Simulation summary

r2SCAN meta-GGA gives Ru4Ti3Sc2Ba [P4/nmm, no. 129] (NM calculation) an average volume per atom of 21.8 Å3/atom.

r2SCAN meta-GGA gives Pt2LaSi2(112) [P4/nmm, no. 129] a surface energy of 1.26 J/m2.

r2SCAN meta-GGA gives He in an interstitial position (He_{i}) in Ga2Ti4C3 [R-3m, no. 166] an interstitial helium binding energy of -1.28 eV, a partial atomic volume of a single added He atom of 2.1 Å3 and a M_tot(host cell + one He atom) − M_tot(host cell) of 0.00 μ_B.

BEEF-vdW, on RPBE's structures predicts that PtNiSi(11-21) [P-62m, no. 189] has a BEEF-vdW carbon adsorption energy E_ads of 2.53 eV.

r2SCAN+U predicts that CoLuO3 [P2_1/m, no. 11] has a magnetic moment per atom of 0.00 μB/atom.

r2SCAN+U predicts that LiLa2FeO6 [C2/m] has a ρ_calc of 6.43 g/cm3.

DFT (PBE) predicts that NiBaLiGe [P2_1/m, no. 11] has a ρ_calc of 4.89 g/cm3, an energy relative to competing phases of 15 meV/atom, a cohesive energy Ec of 3.37 eV per atom and an electronic density of states at the Fermi level N(EF) of 0.63 per eV per atom.

VASP (PBEsol with hybrid band edges) gives c-GaN with 10^16 cm⁻³ of Mg incorporated during growth (1400 °C, anion share 0.9, 10^−2 bar hydrogen) and a subsequent anneal at 800 °C (remark: hydrogen from H2 or its compound with the anion, whichever gives it the lower chemical potential) an acceptor level above the valence band maximum of 0.127 eV.

Our DFT code (LDA) gives Ge(111) terminated with 2/3 ML CH3 and 1/3 ML CCH under +1.2% strain a surface grafting energy of 0.229 eV per site and an IP of 3.65 eV.

r2SCAN meta-GGA gives ZnCu2SiS4 [Pc, no. 7] a formation enthalpy of -0.68 eV per atom.

RPBE gives Fe4MgLiP4(111) [Cmmm, no. 65] a RPBE activation energy for N2 dissociation from the gas phase of 1.41 eV, a RPBE activation energy for N2* dissociation of 1.98 eV, a RPBE energy of the N2 dissociation transition state relative to the gas-phase molecule and clean surface of 1.41 eV, an adsorption energy of intact N2 (RPBE) of -0.58 eV and a final-state energy EFS for N2 dissociation (adjacent fragments, RPBE) of 0.08 eV.

r2SCAN+rVV10 gives AlSr2AsO6 [Fm-3m, no. 225] a calculated energy gap of 2.29 eV.

HSE06 hybrid DFT gives HfGe2N4 [P-3m1, no. 164] a calculated energy gap of 2.43 eV.

HSE06 hybrid DFT gives PbO2 [P-3m1, no. 164] a calculated energy gap of 1.35 eV. Experimentally, PbO2 (β, P42/mnm) has an optical gap of 1.7 eV.

DFT (PBEsol) predicts that Ir3Te2Se6 [R-3, no. 148] has an average volume per atom of 21.0 Å3/atom.

r2SCAN+rVV10 predicts that YAgTe2 [P-421m] has a calculated energy gap of 1.06 eV.